Calculated properties

1. Ba2Pt4CuSn3 (P-4m2): r2SCAN ε″ (interband, 3 eV) 8.2, ε″ (interband, 5 eV) 6.0